Calculated properties

amorphous Al2O3 with 7.2 OH per nm², reaction acetone → acetone* (bound by its C and its O), 1.11 nm² cell, gas at 10 Pa; transition-state theory on rev-vdW-DF2//r2SCAN+rVV10 (remark: this method missed its lab check on sticking probabilities; a lower path may exist; includes a surface proton's move; one patch of a glass that a learned potential made; the slab has a lower form); Arrhenius activation energy E$_a$ with the adsorbed state as initial state, T = 250 °C: 1.10 eV; log10 of the rate constant from the adsorbed state in s⁻¹ at 250 °C: 1.4; base-10 logarithm of the per-site forward rate in s⁻¹ at 250 °C, assuming no reverse reaction: -3.3